DFT results

[HSE06-D3(BJ)//r2SCAN+rVV10] Cu2O(100) with 5.6×10¹⁴ cm⁻² bridging OH (copper native oxide model), HfCl4 adsorbed on a full inhibitor layer of acetic acid (bound by AcOH + OH* → C2H3O2* + H2O; 5.6 per nm²), less one molecule per cell,, 1.43 nm² surface unit cell (remark: not checked against measurements; includes a rearrangement of the surface): E_ads of the molecule (negative = bound) = -1.71 eV
[DD-PBE0] STHs (O-O peroxide defect, q = +2) in a-Ga-Zn-O (Ga/Zn = 2/1), within a few Å of a VBM O site, initial bond lengths: O–Ga 1.85 Å, O–Zn 1.91 and 1.94 Å (remark: a learned potential made the glass; not checked against measurements, and a related check on crystals missed; a single hole may be bound too weakly; one site in one model): effective electron correlation energy (U) = -1.05 eV
[r2SCAN with semicore states] amorphous InGaZnO4, O atom (bonded to 2 Ga and 1 Zn at 1.86 to 2.05 Å), defect-free, quenched sample 1 (remark: such values missed their lab check; a learned potential made the glass): ¹⁷O C_Q = 5.29 MHz
[DD-PBE0 on HSE06 geometries] β-gallia [C2/m], carbon–vacancy defect pair (CO–VO), charge +1, spin 1/2, on the O site with 3 Ga at a mean 1.91 Å and the O site with 4 Ga at a mean 2.01 Å, about Cs symmetry, nucleus: Ga with 4 O at 1.79 to 2.04 Å, part of the defect, 4.96 Å from the atom with the most spin (remark: this charge is never the stable one; the isotropic part lacks core polarization): Fermi contact term for ⁶⁹Ga = 0.09 MHz, axial hyperfine coupling constant b of ⁶⁹Ga (with A∥ = a + 2b) = 0.14 MHz
[r2SCAN+rVV10] clean copper (111) surface, (diethylamino)trimethylsilane adsorbed, 0.88 nm² surface unit cell: shift in the slab cell's dipole moment caused by adsorption (positive end towards vacuum counted as positive) = 0.47 e Å, adsorption-induced work function change = -0.95 eV, zero-point energy correction to the adsorption energy = -0.04 eV, harmonic ΔS of adsorption at 250 °C and 1 bar = -182 J/(mol K)
[r2SCAN molecular dynamics] silicon nitride, silicon recoil atom, β-Si3N4 structure, PKA coordinated by 4 N, 182-atom supercell, 0 K, recoil direction [-0.23 -0.31 0.54 1], 41° from the direction to a bonded neighbor, impact parameter 0.8 Å with the N atom 3.8 Å ahead: peak displacement of the struck atom (11.9 eV recoil) = 1.47 Å, peak displacement of the struck atom (14.3 eV recoil) = 1.58 Å, peak displacement of the struck atom (17.2 eV recoil) = 1.71 Å, peak displacement of the struck atom (20.6 eV recoil) = 1.86 Å, peak displacement of the struck atom (24.8 eV recoil) = 2.05 Å, peak displacement of the struck atom (29.7 eV recoil) = 2.31 Å
[transition-state theory on rev-vdW-DF2//r2SCAN+rVV10] amorphous SiO2 with 4.1 OH per nm², reaction O-[C6H15Si]* + MoCl5 → O-MoCl4* + [C6H15Si]Cl at a full inhibitor layer of (tert-butyl)(dimethylamino)dimethylsilane (bound by SiMe2(tBu)(NMe2) + H* → SiC6H15* + C2H7N; 2.1 per nm²), 1.45 nm² cell, gas at 10 Pa (remark: not checked against measurements; a higher saddle may lie on the way; one patch of a glass that a learned potential made; the slab has a lower form; with estimated vibrations): log10 of net reaction events per site per second at 250 °C, disregarding competing reactions = -25.7, log10 of net reaction events per site per second at 400 °C, disregarding competing reactions = -20.3, log10 of net reaction events per site per second at 550 °C, disregarding competing reactions = -16.8
[PBE0-D3(BJ)/SMD//B3LYP-D4 with no outer waters] [Pb(H2O)6]²⁺ + C6H4N3⁻ = [Pb(C6H4N3)(H2O)5]⁺ + H2O (aqueous), ligand, in any protonation state: benzotriazole (remark: the same calculation in ωB97M-V/SMD missed its lab check; the method's mean absolute error on like measurements is 8.8 log units): log stability constant (log₁₀ K) at 25 °C = 6.3
[r2SCAN-D4//ωB97X-D3(BJ)] gaseous Fe(CO)3(NMe3)⁺, quartet, cation of: tricarbonyl(trimethylamine)iron (remark: a ground state's spin is unsure): doublet–quartet electronic energy gap (E_D − E_Q) = -0.15 eV
[transition-state theory on optB88-vdW//r2SCAN+rVV10] clean TiN(100), reaction BuNH2 → C4H10N* + H* (by C-H scission, on the surface's metal atoms; BuNH2 = butylamine), surface cell area 1.16 nm², p = 10 Pa (remark: r2SCAN+rVV10 missed its lab check on sticking probabilities; assumes that the H is carried off): log10 of net reaction events per site per second at 150 °C, disregarding competing reactions = -7.0, log10 of net reaction events per site per second at 250 °C, disregarding competing reactions = -5.1, log10 of net reaction events per site per second at 350 °C, disregarding competing reactions = -4.5, log10 of net reaction events per site per second at 450 °C, disregarding competing reactions = -4.0
[B2GP-PLYP-D3(BJ)//ωB97X-D3(BJ)] polar dissociation of an isolated IrBr(CO) molecule to IrBr⁻ and CO⁺ by electron impact (remark: not checked against measurements; a ground state's spin is unsure): thermochemical reaction threshold ΔE(0 K) = 14.75 eV
[r2SCAN] V_O near the a-Al2O3/a-In3GaZn2O8 interface, 1.3 Å into the amorphous In3GaZn2O8 from interface 1, total charge +2, reaction: H in the O vacancy + H on a nearby anion → the vacancy + H2 (remark: one path at one site in one model; only H's modes are counted; not checked against measurements): ZPE correction to the forward barrier (H) = -0.086 eV, ΔE_ZPE‡ (forward, D) = -0.061 eV, ΔE_ZPE,rev (H) = 0.002 eV, zero-point correction to the reverse barrier with deuterium = 0.002 eV, zero-point vibrational energy (ZPVE) correction to the energy of reaction, with H = -0.088 eV, change in reaction energy due to zero-point energy, deuterated = -0.063 eV